Calculated properties

Formula	Space group	System	measured	Theory	Remark	Result
C6Ge2Si5Sn3	R3m	-	-	r2SCAN+rVV10	-	DOS within ~0.4 eV of EF 0.122 states/eV per atom
Al12V (001)	Im-3	film thickness 3.8 Å	-	HSE06	doubtful: it includes the strain energy of another functional's geometry	specific surface energy 1.1 J/m^2
Ag3Ga2Sr	P6/mmm	neutral Sr interstitial, supercell of 36 atoms	-	r²SCAN	-	DOS within ~0.4 eV of EF 0.414 states/eV per atom
Mg4IrPtAl2	P-6m2	(11-20) surface, 8.6 Å film	-	PBEsol	-	DOS within ~0.2 eV of EF 0.571 states/eV per atom
Ge2InLa2	P4/mbm	Pb on the In site, 1 out of 6	-	HISS	-	DOS within ~0.4 eV of EF 0.358 states/eV per atom
IrLiSn4	Fmmm	Cu on the Li site, 1 out of 4	-	LDA	doubtful: it includes the strain energy of another functional's geometry	energy of substitution 1.4 eV
YbZnSn	P63mc	-	-	r2SCAN+rVV10	-	E_f -0.6 eV atom⁻¹
In2Mg7 (0001)	P-31m	film thickness 7.8 Å	-	HSE06	doubtful: it includes the strain energy of another functional's geometry	specific surface energy 0.6 J/m^2
As2Ga3P (100)	C2	film thickness 17.8 Å	-	vdW-DF-cx	-	ionization potential 4.9 eV
corundum-type O3V2 (10-11)	R-3c	film thickness 4.0 Å	O3V2 (R-3c): work function = 4.9 eV (photoemission spectroscopy)	r2SCAN+D3(BJ)	-	work function 4.1 eV
SrAgBi	F-43m	(110) surface, 10.0 Å film	-	r²SCAN	-	EA 3.4 eV
Rb2Zn3O4	C2/c	-	-	PBEsol	-	theoretical widest gap in the density of states around EF 1.476 eV; theoretical highest occupied to lowest unoccupied eigenvalue gap 1.476 eV